First-principles data

Q: What does r²SCAN give for a neutral iridium antisite on the rhodium site (Ir(Rh)) (next to 2 Ir and 10 Rh) in IrRh3 in Pmmm, No. 47 (32-atom cell)?
A: The mean outward relaxation of the nearest neighbours around the defect is -0.004 angstrom and the maximum atomic displacement in the host lattice is 0.007 angstrom.

Q: What does r2SCAN+SOC give for the TaNbGe4 (010) surface in C2/m, No. 12 (10.1 Å film) (remark: doubtful: it includes the strain energy of another functional's geometry)?
A: The E_surf is 2.0 J/m².

Task: estimate the HSE result for a (001)-oriented film of BaSnBi2 (about 9 Å thick (on the ordered crystal's own axes), with As for the outermost Bi).
Answer: computed energy band gap 0.0 eV

Q: What does GGA-PBEsol give for the Ta2TiO6 (001) surface in P42/mnm, No. 136 (13.3 Å film)?
A: The total magnetic moment per atom is 0.0 μB/atom.